{"formula": "HfIrCoAl", "sg": "F-43m", "xc": "PBEsol", "Debye temperature from elastic constants [K]": 343.7}
{"formula": "Mg3Pd6Ag2Au", "sg": "C2/m", "xc": "EAM (force field)", "remark": "doubtful: it relaxed to a cell whose proportions differ from the given one's by over 8%", "Debye temperature from elastic constants [K]": 235.6}
{"formula": "Y3SeP2", "sg": "Immm", "xc": "r2SCAN", "Debye temperature from elastic constants [K]": 410.5}
{"formula": "SiGeC3", "sg": "Cm", "xc": "HSE12", "remark": "doubtful: the cell is unstable against strain in DFT", "Debye temperature from elastic constants [K]": 905.7}